First-principles data

| Formula | Space group | Method | Result |
|---|---|---|---|
| Ge2SiN4 | R-3 | r2SCAN | density 4.66 g/cm³; energy above competing phases -3 meV/atom; cohesive energy 5.02 eV/atom |
| L12 LuPd₃ | - | r²SCAN+rVV10 | density 12.55 g/cm³; energy above competing phases -161 meV/atom; cohesive energy 5.41 eV/atom; states at Fermi level 0.52 per eV per atom |